First-principles data

protolysis AlH(CH3)2 + CH3C(O)OH → AlH(CH3C(O)O)(CH3) + CH4 (gas phase) by PW6B95-D3(BJ)//ωB97X-D3(BJ) (remark: the same calculation in ωB97M-V missed its lab check on activation energies) → activation enthalpy at 298 K (from separated reactants, singlet path) -82.4 kJ/mol
gas-phase reaction WOF4 + PH3 → WO(PH2)F3 + HF by CCSD(T)//ωB97X-D3(BJ) (remark: the same calculation in ωB97M-V missed its lab check on activation energies; its basis overbinds saddles with such heavy atoms, so the barrier is probably too low) → activation enthalpy at 298 K (from separated reactants, singlet path) 114.4 kJ/mol
gas-phase reaction BI2CH3 + HI → BI3 + CH4 by ωB97M-V//ωB97X-D3(BJ) (remark: this method missed its lab check on activation energies) → activation enthalpy at 298 K (from separated reactants, singlet path) 117.4 kJ/mol
the gas-phase protolysis Rh(EtCp)(chd) + HBr → Rh(chd)Br + EtCpH, EtCpH: 1-ethylcyclopentadiene, chd: 1,3-cyclohexadiene by PW6B95-D3(BJ)//ωB97X-D3(BJ) (remark: the same calculation in ωB97M-V missed its lab check on activation energies; the saddle lies below the separated products) → activation enthalpy at 298 K (from separated reactants, singlet path) 54.5 kJ/mol
ligand redistribution SiH2I2(g) + AlI3(g) → SiHI3(g) + AlHI2(g) by CCSD(T)//ωB97X-D3(BJ) (remark: not checked against measurements; its basis overbinds saddles with such heavy atoms, so the barrier is probably too low) → activation enthalpy at 298 K (from separated reactants, singlet path) 67.4 kJ/mol
Ga(C2H4)(C2H5)2 + CHF3 abstraction channel of the gas-phase Ga(C2H5)3 + CF3 reaction by r2SCAN-D4//ωB97X-D3(BJ) (remark: the same calculation in ωB97M-V missed its lab check on activation energies) → activation enthalpy at 298 K (from separated reactants, doublet path) 1.5 kJ/mol
gas-phase abstraction reaction Al(CH3CH(CH3)O)(CH3)2 + O → Al(CH3C(CH3)O)(CH3)2 + OH by PW6B95-D3(BJ)//ωB97X-D3(BJ) (remark: the same calculation in ωB97M-V missed its lab check on activation energies; the saddle lies below the separated products) → activation enthalpy at 298 K (from separated reactants, triplet path) -143.2 kJ/mol
the gas-phase oxidative addition Rh(Me-amd)(CO)2 + N2H4 → Rh(Me-amd)(NH2)2(CO)2, Me-amd: N,N'-dimethylacetamidinate by r2SCAN-D4//ωB97X-D3(BJ) (remark: the same calculation in ωB97M-V missed its lab check on activation energies; spin-contaminated) → activation enthalpy at 298 K (from separated reactants, singlet path) 155.5 kJ/mol